DFT results

[HSE06] Ta2Pd2GeSi [Pmc21]: DOS within ~0.4 eV of E_F = 0.405 states/eV per atom
[r2SCAN+D3(BJ)] V₂Zr₃Se₁₀ [No. 12]: DOS within ~0.4 eV of E_F = 0.384 states/eV per atom, near-E_F spin polarization = 64.58 %, maximum site-projected spin moment = 1.465 μ_B
[GFN1-xTB (tight binding)] Mo₃ReSSe₇ [No. 6] (remark: doubtful: it relaxed to a cell whose proportions differ from the given one's by over 8%): DOS within ~0.4 eV of E_F = 0.259 states/eV per atom
[HSE06] Ga2AlN2As [P63mc]: DOS within ~0.4 eV of E_F = 0.126 states/eV per atom
[GGA-PBEsol] RuTiBaO₆ [No. 162], at 3 GPa: DOS within ~0.4 eV of E_F = 0.725 states/eV per atom
[r²SCAN] Cu5In2 [Cccm], on the lattice of Ag5In2 (remark: doubtful: a control may not isolate what it is meant to, or may not be quite as described): DOS within ~0.4 eV of E_F = 0.346 states/eV per atom
[r²SCAN] Y3Ni3Zn2N2 [R-3m]: DOS within ~0.4 eV of E_F = 0.415 states/eV per atom
[r²SCAN] W₃TaSe₆Te₂ [No. 187] (remark: doubtful: the average over energy may be far from the value at the Fermi level itself, and can even change the other way): DOS within ~0.4 eV of E_F = 0.257 states/eV per atom
[r²SCAN] Sn₃TaS₂Se₆ [No. 156], at 4.5 GPa: DOS within ~0.4 eV of E_F = 0.181 states/eV per atom
[PBEsol+SOC] RhFe₄La₂B₄ [No. 69]: DOS within ~0.4 eV of E_F = 0.728 states/eV per atom, maximum site-projected spin moment = 1.227 μ_B, maximum magnitude of the site-projected orbital moment = 0.051 μ_B
[LDA] Mo₂VSi₃C₆ [No. 156], +3% uniaxial strain along [1-100]: DOS within ~0.4 eV of E_F = 0.325 states/eV per atom
[r2SCAN+rVV10] Sn3Si3C4Ge2 [P3m1], at 2 GPa: DOS within ~0.4 eV of E_F = 0.123 states/eV per atom